First-principles data

The reaction Hf(NMe2)4 → HfC8H24N4(H)* (in which the surface's O-H bond parts, with what it took from the surface in brackets; Hf(NMe2)4 = tetrakis(dimethylamido)hafnium) at a full inhibitor layer of octylphosphonic acid (bound by OctPO3H2 + OH* → PC8H17O3* + H* + H2O; 5.0 per nm²) on amorphous HfO2 with 6.7 OH/nm² (1.19 nm² cell, gas at 10 Pa) was studied in transition-state theory on rev-vdW-DF2//r²SCAN+rVV10 (remark: not checked against measurements; from a constrained structure, not a true saddle; one patch of a glass that a learned potential made; the reference layer relaxed to a lower form; with estimated vibrations), where its lg(k/s⁻¹) for the reaction starting from the adsorbed state, 250 °C equals -92.8. Within transition-state theory on optB88-vdW//r²SCAN+rVV10, the reaction [C6H5O]* + Ru(EtCp)2 → EtCp* + [C6H5O]Ru(EtCp) (Ru(EtCp)2 = bis(ethylcyclopentadienyl)ruthenium) at a full inhibitor layer of phenol (bound by phenol → C6H5O* + H*; 1.7 per nm²), less one molecule per cell, on amorphous Si3N4 with 4.3 NH2 and 4.3 NH per nm² (1.16 nm² cell, gas at 10 Pa) (remark: not checked against measurements; from a constrained structure, not a true saddle; its edge-sharing tetrahedra may be unusually reactive; one patch of a glass that a learned potential made; the slab has a lower form; with estimated vibrations) is found to have a lg(k/s⁻¹) for the reaction starting from the adsorbed state, 250 °C of -37.8. Within transition-state theory on optB88-vdW//r²SCAN+rVV10, the reaction Ru(tmm)(CO)3 → Ru(tmm)(CO)2* + CO* (Ru(tmm)(CO)3 = tricarbonyl(trimethylenemethane)ruthenium) at a full inhibitor layer of butylphosphonic acid (bound by BuPO3H2 → PC4H10O3* + ½ H2; 5.4 per nm²) on bare (111) face of copper (1.48 nm² cell, gas at 10 Pa) (remark: not checked against measurements; a higher saddle may lie on the way; a surface atom is drawn up, over an unknown barrier; an unconfirmed saddle; the inhibitors move aside, over an unknown barrier; with estimated vibrations) is found to have a lg(k/s⁻¹) for the reaction starting from the adsorbed state, 250 °C of -16.0. The reaction [C5HF6O2]* + RuO4 → [C5HF6O2]O2RuO2* at a full inhibitor layer of hexafluoroacetylacetone (enol) (bound by Hhfac → C5HO2F6* + ½ H2; 2.5 per nm²) on bare (0001) face of ruthenium (1.57 nm² cell, gas at 10 Pa) was studied in transition-state theory on rev-vdW-DF2//r²SCAN+rVV10 (remark: not checked against measurements; with estimated vibrations), where its lg(k/s⁻¹) for the reaction starting from the adsorbed state, 250 °C equals 1.5. Within transition-state theory on optB88-vdW//r²SCAN+rVV10, the reaction [C6H6N]* + Mo(CO)6 → [C6H6N]Mo(CO)5* + CO at a full inhibitor layer of aniline (bound by aniline → C6H6N* + ½ H2; 4.5 per nm²) on bare TiN(100) (1.78 nm² cell, gas at 10 Pa) (remark: not checked against measurements; from a constrained structure, not a true saddle; with estimated vibrations) is found to have a lg(k/s⁻¹) for the reaction starting from the adsorbed state, 250 °C of -39.7. Within transition-state theory on optB88-vdW//r²SCAN+rVV10, the reaction O-[C3H9Si]* + Ni(dmap)2 → O-Ni(dmap)* + [C3H9Si]dmap (Ni(dmap)2 = bis(1-dimethylamino-2-propoxo)nickel) at a full inhibitor layer of (dimethylamino)trimethylsilane (bound by SiMe3(NMe2) + H* → SiC3H9* + C2H7N; 2.8 per nm²), less one molecule per cell, on amorphous SiO2 with 4.1 OH/nm² (1.45 nm² cell, gas at 10 Pa) (remark: not checked against measurements; one patch of a glass that a learned potential made; the slab has a lower form; with estimated vibrations) is found to have a lg(k/s⁻¹) for the reaction starting from the adsorbed state, 250 °C of -18.0. Within transition-state theory on optB88-vdW//r²SCAN+rVV10, the reaction Hf(MeCp)2Me(OMe) → Hf(MeCp)2(OMe)* + Me* (Hf(MeCp)2Me(OMe) = methoxo(methyl)bis(methylcyclopentadienyl)hafnium) at a full inhibitor layer of aniline (bound by aniline → C6H6N* + ½ H2; 2.7 per nm²) on bare (110) face of tungsten (1.48 nm² cell, gas at 10 Pa) (remark: not checked against measurements; from a constrained structure, not a true saddle; its electronic state is in doubt; with estimated vibrations) is found to have a lg(k/s⁻¹) for the reaction starting from the adsorbed state, 250 °C of -19.8. The reaction O-[C5H13O2Si]* + MoCl5 → O-MoCl4* + [C5H13O2Si]Cl at a full inhibitor layer of trimethoxy(propyl)silane (bound by Si(nPr)(OMe)3 + H* → SiC5H13O2* + CH4O; 2.0 per nm²), less one molecule per cell, on amorphous WO3 with 4.1 × 10¹⁴ OH/cm² (model of W native oxide) (1.46 nm² cell, gas at 10 Pa) was studied in transition-state theory on rev-vdW-DF2//r²SCAN+rVV10 (remark: not checked against measurements; an unconfirmed saddle; one patch of a glass that a learned potential made; with estimated vibrations), where its lg(k/s⁻¹) for the reaction starting from the adsorbed state, 400 °C equals 1.9. The reaction [C4H9S]* + Ru(EtCp)2 → EtCp* + [C4H9S]Ru(EtCp) (Ru(EtCp)2 = bis(ethylcyclopentadienyl)ruthenium) at a full inhibitor layer of butanethiol (bound by BuSH → C4H9S* + ½ H2; 7.0 per nm²) on bare (111) face of rhodium (0.99 nm² cell, gas at 10 Pa) was studied in transition-state theory on optB88-vdW//r²SCAN+rVV10 (remark: not checked against measurements; a structure isn't fully relaxed; a surface atom is drawn up, over an unknown barrier; an inhibitor lifts off the surface, over an unknown barrier; from a constrained structure, not a true saddle; its electronic state is in doubt; r2SCAN+rVV10's magnetism here may be an artefact; with estimated vibrations), where its lg(k/s⁻¹) for the reaction starting from the adsorbed state, 250 °C equals -31.4. The reaction Mo(CO)6 → Mo(CO)5* + CO* at a full inhibitor layer of trimethylamine (bound by NMe3 → C3H8N* + ½ H2; 3.3 per nm²) on bare Mo(110) (1.54 nm² cell, gas at 10 Pa) was studied in transition-state theory on rev-vdW-DF2//r²SCAN+rVV10 (remark: not checked against measurements; from a constrained structure, not a true saddle; the rate leaves out the wait in a deeper state, so may be far too fast; the top may be a constrained point on the way into the layer; the top may be too high; with estimated vibrations), where its lg(k/s⁻¹) for the reaction starting from the adsorbed state, 250 °C equals 7.2, its log10 of the backward rate constant (s⁻¹) at 250 °C equals -6.3 and its log10 of the reactive sticking probability at 250 °C equals -6.1. Within transition-state theory on HSE06-D3(BJ)//r²SCAN+rVV10, the reaction O-[C5H10F3Si]* + MoO2Cl2 → O-MoO2Cl* + [C5H10F3Si]Cl at a full inhibitor layer of (dimethylamino)dimethyl(3,3,3-trifluoropropyl)silane (bound by SiMe2(C2H4CF3)(NMe2) + H* → SiC5H10F3* + C2H7N; 1.8 per nm²), less one molecule per cell, on amorphous Al2O3 with 7.2 OH per nm² (1.11 nm² cell, gas at 10 Pa) (remark: not checked against measurements; one patch of a glass that a learned potential made; the slab has a lower form; with estimated vibrations) is found to have a lg(k/s⁻¹) for the reaction starting from the adsorbed state, 400 °C of 0.6. Within transition-state theory on rev-vdW-DF2//r²SCAN+rVV10, the reaction O-H* + Mo(MeCp)(CO)2(NO) → O-Mo(CO)2(NO)* + MeCpH (Mo(MeCp)(CO)2(NO) = dicarbonyl(methylcyclopentadienyl)(nitrosyl)molybdenum) on amorphous MoO3 with 4.1 OH per nm² (a model of molybdenum's native oxide) (1.46 nm² cell, gas at 10 Pa) (remark: this method missed its lab check on sticking probabilities; a higher saddle may lie on the way; a lower path may exist; a spin crossing wasn't calculated; one patch of a glass that a learned potential made; with estimated vibrations) is found to have a lg(k/s⁻¹) for the reaction starting from the adsorbed state, 250 °C of 0.0.